DFT results

| formula | symmetry | theory | result |
|---|---|---|---|
| Ti3C | Immm, #71 | r2SCAN | states at the Fermi level per eV per atom of its element (Ti 3d) 1.06; states at the Fermi level per eV per atom of its element (C 2p) 0.10 |
| V4GaPN2 | P-6m2, #187 | r2SCAN | states at the Fermi level per eV per atom of its element (V 3d) 1.10; states at the Fermi level per eV per atom of its element (Ga 4s) 0.040; states at the Fermi level per eV per atom of its element (Ga 4p) 0.12; states at the Fermi level per eV per atom of its element (P 3p) 0.079; states at the Fermi level per eV per atom of its element (N 2p) 0.077 |
| BaPd5Ge2 | Immm | r2SCAN | states at the Fermi level per eV per atom of its element (Ba 5d) 0.56; states at the Fermi level per eV per atom of its element (Pd 4d) 0.27; states at the Fermi level per eV per atom of its element (Ge 4s) 0.033; states at the Fermi level per eV per atom of its element (Ge 4p) 0.63 |
| U3ScSb5 | P63/mcm, #193 | r²SCAN+rVV10 | states at the Fermi level per eV per atom of its element (U 6d) 0.18; states at the Fermi level per eV per atom of its element (U 5f) 0.95; states at the Fermi level per eV per atom of its element (Sc 3d) 0.58; states at the Fermi level per eV per atom of its element (Sb 5s) 0.015; states at the Fermi level per eV per atom of its element (Sb 5p) 0.22 |
| Co2RhGa3 | P4/mmm, #123 | r2SCAN | states at the Fermi level per eV per atom of its element (Co 3d) 0.39; states at the Fermi level per eV per atom of its element (Rh 4d) 0.20; states at the Fermi level per eV per atom of its element (Ga 4s) 0.013; states at the Fermi level per eV per atom of its element (Ga 4p) 0.10 |
| VNi4Ge | C2/m, #12 | r2SCAN | states at the Fermi level per eV per atom of its element (V 3d) 1.01; states at the Fermi level per eV per atom of its element (Ni 3d) 0.52; states at the Fermi level per eV per atom of its element (Ge 4s) 0.035; states at the Fermi level per eV per atom of its element (Ge 4p) 0.21 |
| Au6Bi5 | Cmmm, #65 | r2SCAN | states at the Fermi level per eV per atom of its element (Au 5d) 0.089; states at the Fermi level per eV per atom of its element (Bi 6s) 0.019; states at the Fermi level per eV per atom of its element (Bi 6p) 0.59 |
| BaSrPd2Al4 | Amm2, #38 | r2SCAN | states at the Fermi level per eV per atom of its element (Ba 5d) 0.56; states at the Fermi level per eV per atom of its element (Sr 4d) 0.44; states at the Fermi level per eV per atom of its element (Pd 4d) 0.15; states at the Fermi level per eV per atom of its element (Al 3p) 0.42 |
| InBi3 | C222 | r²SCAN+rVV10 | states at the Fermi level per eV per atom of its element (In 5s) 0.10; states at the Fermi level per eV per atom of its element (In 5p) 0.26; states at the Fermi level per eV per atom of its element (Bi 6s) 0.040; states at the Fermi level per eV per atom of its element (Bi 6p) 0.45 |
| Mg2In6Ga | C2/m, #12 | r2SCAN | states at the Fermi level per eV per atom of its element (In 5s) 0.13; states at the Fermi level per eV per atom of its element (In 5p) 0.29; states at the Fermi level per eV per atom of its element (Ga 4s) 0.15; states at the Fermi level per eV per atom of its element (Ga 4p) 0.33 |
| Ca2LaYSe4 | P2/m | r²SCAN+rVV10 | states at the Fermi level per eV per atom of its element (Ca 3d) 0.27; states at the Fermi level per eV per atom of its element (La 5d) 0.99; states at the Fermi level per eV per atom of its element (La 4f) 0.17; states at the Fermi level per eV per atom of its element (Y 4d) 1.04; states at the Fermi level per eV per atom of its element (Se 4p) 0.064 |
| Sc3RuIn3Si2 | P-62m, #189 | r2SCAN | states at the Fermi level per eV per atom of its element (Sc 3d) 0.55; states at the Fermi level per eV per atom of its element (Ru 4d) 0.29; states at the Fermi level per eV per atom of its element (In 5s) 0.021; states at the Fermi level per eV per atom of its element (In 5p) 0.14; states at the Fermi level per eV per atom of its element (Si 3p) 0.088 |
| La2RuIn | Amm2, #38 | r2SCAN | states at the Fermi level per eV per atom of its element (La 5d) 0.68; states at the Fermi level per eV per atom of its element (La 4f) 0.070; states at the Fermi level per eV per atom of its element (Ru 4d) 0.36; states at the Fermi level per eV per atom of its element (In 5s) 0.030; states at the Fermi level per eV per atom of its element (In 5p) 0.48 |
| La9In2Ga | P4/mmm, #123 | r2SCAN | states at the Fermi level per eV per atom of its element (La 5d) 1.24; states at the Fermi level per eV per atom of its element (La 4f) 0.13; states at the Fermi level per eV per atom of its element (In 5s) 0.008; states at the Fermi level per eV per atom of its element (In 5p) 0.61; states at the Fermi level per eV per atom of its element (Ga 4s) 0.008; states at the Fermi level per eV per atom of its element (Ga 4p) 0.66 |
| Sr2NiPt3Ge4 | P-4m2, #115 | r2SCAN | states at the Fermi level per eV per atom of its element (Sr 4d) 0.40; states at the Fermi level per eV per atom of its element (Ni 3d) 0.72; states at the Fermi level per eV per atom of its element (Pt 5d) 0.30; states at the Fermi level per eV per atom of its element (Ge 4s) 0.050; states at the Fermi level per eV per atom of its element (Ge 4p) 0.43 |
| CeCr2IO8 | Cmmm, #65 | r2SCAN | states at the Fermi level per eV per atom of its element (Ce 5d) 0.047; states at the Fermi level per eV per atom of its element (Ce 4f) 0.13; states at the Fermi level per eV per atom of its element (Cr 3d) 0.13; states at the Fermi level per eV per atom of its element (I 5p) 0.010; states at the Fermi level per eV per atom of its element (O 2p) 0.13 |
| Ho5Ni2Sb | I4/mcm, #140 | r2SCAN | states at the Fermi level per eV per atom of its element (Ho 5d) 0.85; states at the Fermi level per eV per atom of its element (Ni 3d) 0.34; states at the Fermi level per eV per atom of its element (Sb 5s) 0.025; states at the Fermi level per eV per atom of its element (Sb 5p) 0.13 |
| Sr6Zn5Al | Cmmm | r2SCAN | states at the Fermi level per eV per atom of its element (Sr 4d) 0.71; states at the Fermi level per eV per atom of its element (Zn 3d) 0.005; states at the Fermi level per eV per atom of its element (Al 3p) 1.13 |
| CdSnGeAsP | P1, #1 | r2SCAN | states at the Fermi level per eV per atom of its element (As 4p) 0.031; states at the Fermi level per eV per atom of its element (P 3p) 0.037 |
| Sc2WFe5B2 | P4/mbm, #127 | r2SCAN | states at the Fermi level per eV per atom of its element (Sc 3d) 0.75; states at the Fermi level per eV per atom of its element (W 5d) 0.92; states at the Fermi level per eV per atom of its element (Fe 3d) 0.89; states at the Fermi level per eV per atom of its element (B 2p) 0.24 |
| SrMgCu | Immm, #71 | r2SCAN | states at the Fermi level per eV per atom of its element (Sr 4d) 0.72; states at the Fermi level per eV per atom of its element (Cu 3d) 0.058 |
| YPd6In5 | Cmmm | r2SCAN | states at the Fermi level per eV per atom of its element (Y 4d) 0.51; states at the Fermi level per eV per atom of its element (Pd 4d) 0.19; states at the Fermi level per eV per atom of its element (In 5s) 0.071; states at the Fermi level per eV per atom of its element (In 5p) 0.31 |
| V5Cr5P6 | Amm2, #38 | r2SCAN | states at the Fermi level per eV per atom of its element (V 3d) 0.96; states at the Fermi level per eV per atom of its element (Cr 3d) 0.87; states at the Fermi level per eV per atom of its element (P 3p) 0.070 |
| Sr3LaPd8 | R3m, #160 | r2SCAN | states at the Fermi level per eV per atom of its element (Sr 4d) 0.44; states at the Fermi level per eV per atom of its element (La 5d) 1.04; states at the Fermi level per eV per atom of its element (La 4f) 0.066; states at the Fermi level per eV per atom of its element (Pd 4d) 0.31 |